Simulation summary

| Formula | Symmetry | System | Method | Computed highest occupied to lowest unoccupied eigenvalue gap [eV] |
|---|---|---|---|---|
| GeSi5 | R3, no. 146 | Va_Si^0 (site 5 of 6), 48-atom cell | r²SCAN | 0.000 |